DFT results

A N atom occupying an O lattice site neighboring a Ti atom occupying an In lattice site in bixbyite In<sub>2</sub>O<sub>3</sub> (space group No. 206) (charge +3, spin 1/2, on the In site with 6 O at a mean 2.19 Å, about C1 symmetry, nucleus: In with 5 O at 2.11 to 2.18 Å, 2.63 Å from the atom with the most spin) was studied in PBEsol on HSE06 geometries, where its quadrupole coupling eQVzz/h of ¹¹⁵In equals 270 MHz and its net spin on the atom (in its Voronoi cell) equals 0.013 electrons.